compound & system & method & remark & activation barrier relative to the adsorbed reactants [eV] & energy of the transition state with respect to the infinitely separated reactants [eV] & reverse barrier from the adsorbed products [eV] \\
\hline
Si(110), with one H on each top Si atom & etch step (*Si)(*SiH)SiF2 + HF(g) + H2O(g) → (*Si)SiF3 + *SiH2 + H2O(g) (HF breaking the Si-Si chain bond, with H2O as the proton's relay; once the site has reacted with 1 HF), 1.25 nm² cell & HSE06-D3(BJ)//r2SCAN+rVV10 with a CCSD(T) cluster correction & r2SCAN+rVV10 missed its lab check on barriers; a lower path may exist & 1.68 & 1.00 & 1.85 \\